First-principles data

Compound	System	Functional	Zn-N distance to the leaving ligand in the reactant [Å]	Total Wiberg-Mayer bond order to the leaving ligand	Relaxed force constant of the bond that breaks [N/m]	Bader charge on the leaving ligand in the reactant [e]	Electronic dissociation energy to unrelaxed fragments [kJ/mol]
gas-phase reaction ZnCl(NCO) → ZnCl + NCO	-	PBE0-D3(BJ)	1.777	0.41	325	-0.64	423
gas-phase reaction ZnCl2(NH2Me) → ZnCl2 + MeNH2	-	PBE0-D3(BJ)	2.100	0.20	89	0.14	133
gas-phase reaction ZnMe2(py) → ZnMe2 + pyridine	py: pyridine	PBE0-D3(BJ)	2.312	0.10	26	0.06	57
gas-phase reaction ZnMe2(NH3) → ZnMe2 + NH3	-	PBE0-D3(BJ)	2.375	0.10	23	0.06	42
gas-phase reaction ZnCl(NHiPr) → ZnCl + NHiPr	-	PBE0-D3(BJ)	1.800	0.58	299	-0.48	317